triclinic Fe5P6TeO24 (P1, #1) by r2SCAN+U => cell volume per atom 12.4 Å³ per atom
LiIBr5 (P-1) by r2SCAN+rVV10 => cell volume per atom 32.4 Å³ per atom
BaPt2Ga3 (Cmcm) by r2SCAN meta-GGA => cell volume per atom 20.0 Å³ per atom
tetragonal ordered Hf2Ge0.5Si0.5 (I422, #97) by r2SCAN meta-GGA => cell volume per atom 18.9 Å³ per atom
cubic K2TbNpO6 (Fm-3m, #225) by r2SCAN meta-GGA => cell volume per atom 15.6 Å³ per atom
Ca2Ni3Ir (R-3m) by r2SCAN meta-GGA => cell volume per atom 15.7 Å³ per atom
Sr4Hf3ZrO12 (P-1) by r2SCAN meta-GGA => cell volume per atom 13.7 Å³ per atom
triclinic SrGa2(P2O7)2 (P-1, #2) by r2SCAN meta-GGA => cell volume per atom 11.8 Å³ per atom
orthorhombic CsNpWO6 (Imma, #74) by r2SCAN+U => cell volume per atom 17.5 Å³ per atom
monoclinic Mg2Ag5Au5 (C2/m, #12) by r2SCAN meta-GGA => cell volume per atom 17.4 Å³ per atom
orthorhombic Sc5MgZn6 (Immm, #71) by r2SCAN meta-GGA => cell volume per atom 18.2 Å³ per atom
cubic MgRhAuZn (F-43m, #216) by r2SCAN meta-GGA => cell volume per atom 14.9 Å³ per atom